{"compound": "uncovered (111) face of iridium", "system": "surface Ir atom (bonded to 9 Ir, and to N of the adsorbate; 0.1 Å above the adsorbate-free surface's top heavy atom) beside intact adsorbed N2O, areal coverage of 0.98 per square nanometer", "method": "r2SCAN on r2SCAN+rVV10 geometries", "remark": "at best metastable, as a reacted form is lower", "Bader charge on Ir in the ground state [e]": 0.18, "net Bader charge of the core-ionized iridium atom, core-hole charge included [e]": 0.01}